Simulation summary

AcLiTeF2 (R-3m, #166) | HSE06 | theoretical band gap: 3.84 eV